{"compound": "Ru6ZrSc5", "space_group": "Immm, orthorhombic", "system": "(0 0 1) facet, 6.7 Å film", "method": "GGA-PBEsol", "DOS near EF (about ±0.2 eV) [states/eV per atom]": 1.151}
{"compound": "laurite (ruthenium disulfide)", "system": "Cl-on-S substitution, 1 in 16", "method": "HSE", "remark": "doubtful", "total spin moment ms of the cell [μB]": 0.998}
{"compound": "Si3C", "space_group": "P-6m2", "system": "P substituting for C, 1 in 8", "method": "GGA-PBEsol", "substitutional energy [eV]": -1.75}
{"compound": "MoW2Al3O12", "space_group": "C2/m", "method": "GGA-PBEsol", "theoretical band-gap energy [eV]": 0.00}
{"compound": "MoIr2", "space_group": "Pnma", "method": "r²SCAN", "mean atomic volume [Å3/atom]": 14.5}
{"compound": "Bi2IrLiO6", "space_group": "R3, rhombohedral", "system": "Ge-on-Bi substitution (site 2 of 2), 1 in 6", "method": "r²SCAN", "DOS near EF (about ±0.4 eV) [states/eV per atom]": 0.390}
{"compound": "Pd2Pt4Mg2B", "system": "slab cut parallel to the (101) plane, about 9 Å thick ({111} on the underlying cubic axes)", "method": "HSE", "remark": "doubtful", "DOS near EF (about ±0.2 eV) [states/eV per atom]": 0.348}
{"compound": "Al8CoLa2", "space_group": "Cmmm, orthorhombic", "system": "Ga-on-Al substitution (site 3 of 3), 1 in 24", "method": "r²SCAN", "substitutional energy [eV]": -0.01}
{"compound": "La3Cu", "space_group": "P4/mmm", "system": "(110) surface, 12.8 Å film", "method": "GGA-PBEsol", "γ_surf [J/m²]": 0.85}
{"compound": "Sn2Nb2Te5SSe2", "space_group": "Cm, monoclinic", "method": "rev-vdW-DF2", "DOS near EF (about ±0.4 eV) [states/eV per atom]": 0.532, "ΔE_mix vs. Pm NbSnS3Se and Pm NbSnTe3Se [meV atom⁻¹]": 6.860}
{"compound": "PbHgSSe", "space_group": "P3m1", "system": "Ag substituting for Pb, 1 in 9", "method": "r2SCAN+SOC", "remark": "doubtful: it includes the strain energy of another functional's geometry", "substitutional energy [eV]": 1.35}
{"compound": "Nb5C4N", "space_group": "R-3m, rhombohedral", "system": "O-on-N substitution, 1 in 4", "method": "r²SCAN", "remark": "doubtful", "substitutional energy [eV]": -1.78}